Computed values

Formula & Case & Theory & Remark & Result \\
\hline
bare amorphous Al$_2$O$_3$ surface & HfCl4 adsorbed on a full inhibitor layer of aniline (bound by aniline → C6H6N* + H*; 2.7 per nm²), less one molecule per cell,, 1.11 nm² surface unit cell & transition-state theory on rev-vdW-DF2//r2SCAN+rVV10 & not checked against measurements; one patch of a glass that a learned potential made; with estimated vibrations & Arrhenius activation energy of molecular desorption at 250 °C 1.48 eV; log10[k$_{des}$,mol (s⁻¹)] at 150 °C 0.3; log10[k$_{des}$,mol (s⁻¹)] at 250 °C 3.7; log10[k$_{des}$,mol (s⁻¹)] at 350 °C 6.0 \\
clean Cu(111) & H2O adsorbed on a full inhibitor layer of 1,2,4-triazole (bound by triazole → C2H2N3* + ½ H2; 5.4 per nm²), 1.48 nm² surface unit cell & rev-vdW-DF2//r2SCAN+rVV10 & r2SCAN+rVV10 missed its lab check on layers' densities and losses; includes a rearrangement of the surface & non-dissociative adsorption energy (negative if bound) -0.17 eV \\
clean Ru(0001) & bis(hexafluoroacetylacetonato)copper adsorbed on a full inhibitor layer of aniline (bound by aniline → C6H6N* + ½ H2; 1.9 per nm²), 1.57 nm² surface unit cell & transition-state theory on rev-vdW-DF2//r2SCAN+rVV10 & not checked against measurements; with estimated vibrations & Arrhenius activation energy of molecular desorption at 250 °C 2.16 eV; log10[k$_{des}$,mol (s⁻¹)] at 150 °C -4.4; log10[k$_{des}$,mol (s⁻¹)] at 250 °C 0.6; log10[k$_{des}$,mol (s⁻¹)] at 350 °C 3.9 \\
bare TiN(100) & reaction Mo(cht)(CO)3 → C10H7MoO3* + H* (by C-H scission, on the surface's metal atoms; Mo(cht)(CO)3 = tricarbonyl(cycloheptatriene)molybdenum) at a full inhibitor layer of ethanol (bound by EtOH → C2H5O* + ½ H2; 6.7 per nm²), less one molecule per cell,, 1.78 nm² cell, gas at 10 Pa & transition-state theory on r2SCAN+rVV10 & not checked against measurements; a product has no bond to the surface, and might desorb; assumes that the H is carried off; with estimated vibrations & log10 of the net turnover frequency in s⁻¹ at 150 °C, neglecting competing reactions -23.6; log10 of the net turnover frequency in s⁻¹ at 250 °C, neglecting competing reactions -19.7; log10 of the net turnover frequency in s⁻¹ at 350 °C, neglecting competing reactions -17.0 \\
non-crystalline SiO$_2$ with 4.1 surface OH groups per square nanometer & reaction Si(OH)(OtBu)3 → C12H27O4Si* + H* (by O-H scission, and then H2O leaves to the gas; Si(OH)(OtBu)3 = tris(tert-butoxy)(hydroxy)silane) at a full inhibitor layer of (dimethylamino)trimethylsilane (bound by SiMe3(NMe2) + H* → SiC3H9* + C2H7N; 2.8 per nm²), 1.45 nm² surface unit cell & optB88-vdW//r2SCAN+rVV10 & not checked against measurements; a higher saddle may lie on the way; an unconfirmed saddle; one patch of a glass that a learned potential made; the slab has a lower form & TS energy relative to separated reactants 1.90 eV; activation barrier relative to the adsorbed state 2.94 eV; inhibitor-induced shift in transition-state energy (inhibited minus uninhibited surface, each at its best site) 2.44 eV \\
hydroxylated m-HfO$_2$($\bar{1}$11) (2.3 terminal OH/nm², 2.3 bridging OH/nm²) & reaction O-H* + MoO2Cl2 → O-MoO2Cl* + HCl at a full inhibitor layer of (dimethylamino)trimethylsilane (bound by SiMe3(NMe2) + H* → SiC3H9* + C2H7N; 3.1 per nm²), less one molecule per cell,, cell footprint 1.31 nm², gas pressure set to 10 Pa & transition-state theory on HSE06-D3(BJ)//r2SCAN+rVV10 & not checked against measurements; a lower path may exist; from a constrained structure, not a true saddle; the reference layer relaxed to a lower form; the top may be a constrained point on the way into the layer; with estimated vibrations & Arrhenius activation energy referenced to the adsorbed state at 400 °C 1.83 eV; decadic logarithm of the rate coefficient in s⁻¹ for reaction out of the adsorbed state at 400 °C -0.9; log10 of the backward rate constant (s⁻¹) at 400 °C 5.6; log10 of the reaction probability at 400 °C -3.2 \\
amorphous Si3N4 with 4.3 NH2 and 4.3 NH per nm², carrying the product of N-H* + MoO2(acac)2 → N-MoO2(acac)* + Hacac & reaction MoO2(acac)* + H2 → MoHO(OH)(acac)*, 2.33 nm² surface unit cell & ωB97M-V//r2SCAN+rVV10 & not checked against measurements; its edge-sharing tetrahedra may be unusually reactive; one patch of a glass that a learned potential made; the precursor's own reaction is doubtful; the reference surface relaxed to a lower form; the slab has a lower form & activation barrier relative to the adsorbed state 1.66 eV; TS energy relative to separated reactants 1.58 eV; E(adsorbed products) − E(separated reactants) 0.41 eV \\
clean Ta(110) & MoF6 adsorbed, cell footprint 1.23 nm², gas pressure set to 10 Pa & transition-state theory on optB88-vdW//r2SCAN+rVV10 & not checked against measurements; the adsorbed molecule has a nearly broken bond & log10 θ$_{eq}$ of the intact molecule at 250 °C, neglecting reactions 0.0 \\
amorphous WO3 with 4.1 OH per nm² (a model of tungsten's native oxide) & reaction Hf(NMe2)4 → HfC8H24N4(H2)* (in which the surface's O-H bond parts, with what it took from the surface in brackets; Hf(NMe2)4 = tetrakis(dimethylamido)hafnium) at a full inhibitor layer of butylphosphonic acid (bound by BuPO3H2 + OH* → PC4H10O3* + H2O; 1.4 per nm²), 1.46 nm² cell & optB88-vdW//r2SCAN+rVV10 & not checked against measurements; one patch of a glass that a learned potential made & E(adsorbed products) − E(separated reactants) -3.83 eV \\
4H-SiC(0001) with 1 ML of OH (one atop each surface Si) & methoxo(methyl)bis(methylcyclopentadienyl)hafnium adsorbed, 0.98 nm² surface unit cell & r2SCAN+rVV10 & not checked against measurements; on the hexagonally stacked one of this polytype's two terraces & non-dissociative adsorption energy (negative if bound) -0.82 eV \\
clean Mo(110) & reaction Hf(MeCp)2Me2 → Hf(MeCp)2Me* + Me* (Hf(MeCp)2Me2 = dimethylbis(methylcyclopentadienyl)hafnium), cell footprint 1.12 nm², gas pressure set to 10 Pa & transition-state theory on optB88-vdW//r2SCAN+rVV10 & r2SCAN+rVV10 missed its lab check on sticking probabilities; crowded by its periodic images; from a constrained structure, not a true saddle; other bonds change too; the adsorbed molecule has a nearly broken bond; the product can fall back, so it assumes a further step that takes 1 s; with estimated vibrations & log10 of the net turnover frequency in s⁻¹ at 150 °C, neglecting competing reactions 4.1; log10 of the net turnover frequency in s⁻¹ at 250 °C, neglecting competing reactions 3.7; log10 of the net turnover frequency in s⁻¹ at 350 °C, neglecting competing reactions 3.2; log10 of the net turnover frequency in s⁻¹ at 450 °C, neglecting competing reactions 1.2 \\
bare W(110) & reaction [C4H9S]* + SiH2I2 → I* + [C4H9S]SiH2I* at a full inhibitor layer of butanethiol (bound by BuSH → C4H9S* + ½ H2; 6.1 per nm²), less one molecule per cell,, 1.48 nm² cell, gas at 10 Pa & transition-state theory on r2SCAN+rVV10 & not checked against measurements; a product has no bond to the surface, and might desorb; from a constrained structure, not a true saddle; other bonds change too; the reference layer relaxed to a lower form; the top may be a constrained point on the way into the layer; with estimated vibrations & log10 of the backward rate constant (s⁻¹) at 400 °C -5.4 \\
OH-terminated hexagonal La$_2$O$_3$(0001) at a coverage of 10.0 OH nm⁻² & MoCl5 adsorbed on a full inhibitor layer of butanethiol (bound by BuSH + OH* → C4H9S* + H2O; 5.8 per nm²), cell footprint 1.20 nm², gas pressure set to 10 Pa & transition-state theory on optB88-vdW//r2SCAN+rVV10 & not checked against measurements; the slab has a lower form; the surface has many forms, and lower ones may exist; with estimated vibrations & log10 θ$_{eq}$ of the intact molecule at 400 °C, neglecting reactions -8.6 \\
amorphous MoO$_3$ with 4.1 OH/nm² (model of the native oxide on Mo) & reaction C2H3O2* + H2O → AcOH + OH* at a full inhibitor layer of acetic acid (bound by AcOH + OH* → C2H3O2* + H2O; 4.1 per nm²), 1.46 nm² surface unit cell & rev-vdW-DF2//r2SCAN+rVV10 & r2SCAN+rVV10 missed its lab check on layers' densities and losses; from a constrained structure, not a true saddle; one patch of a glass that a learned potential made & activation barrier relative to the adsorbed state 0.45 eV; TS energy relative to separated reactants 0.08 eV \\